Calculated properties

r2SCAN+rVV10 predicts that InSbGeTe4 [No. 160] (+2% equibiaxial strain in (0001), other strain components zero) has a frequency of the lowest Γ-point optical mode (negative values denote imaginary frequencies) of -42.80 cm⁻¹. LDA predicts that CaAs2 [P21/m] has a frequency of the lowest Γ-point optical mode (negative values denote imaginary frequencies) of 72.95 cm⁻¹. r2SCAN+rVV10 predicts that CaGeBr4 [No. 12] (using the CaGeCl4 cell parameters) has a frequency of the lowest Γ-point optical mode (negative values denote imaginary frequencies) of 33.84 cm⁻¹. PBEsol predicts that Al6Si5 [R-3c] has a frequency of the lowest Γ-point optical mode (negative values denote imaginary frequencies) of 60.03 cm⁻¹. PBEsol predicts that Tl2YbCl4 [No. 139] has a frequency of the lowest Γ-point optical mode (negative values denote imaginary frequencies) of -40.47 cm⁻¹. PET-OMat-S (machine-learned potential) gives TaVMo2 [No. 65] a frequency of the lowest Γ-point optical mode (negative values denote imaginary frequencies) of 93.91 cm⁻¹. SevenNet-0 (machine-learned potential) gives LiCuSc2S4 [No. 121] a frequency of the lowest Γ-point optical mode (negative values denote imaginary frequencies) of 73.01 cm⁻¹. r²SCAN predicts that YAu2Si2 [I4/mmm] (on the lattice of YFe2Si2) has a frequency of the lowest Γ-point optical mode (negative values denote imaginary frequencies) of 101.0 cm⁻¹.